| formula | system | method | remark | segregation energy at the most stable site, relative to the most stable site in bulk Ir (negative = bound) [eV] |
|---|---|---|---|---|
| Ag-decorated Σ3(112)/[1-10] STGB in fcc-Ir | 1.38 solute atoms/nm² | RPBE | the same calculation in r2SCAN missed its lab check | -0.44 |